crystal, space group, case, method, remark, result
TiSi2, P3212, "Cr substituting for Si, 1 in 18", SOGGA, doubtful: it includes the strain energy of another functional's geometry, substitution energy 2.31 eV
CaInNSr, #63, "(001) surface plane, 14.8-Å-thick slab", PET-MAD-S 1.6 (machine-learned potential), -, surface energy 0.66 J/m²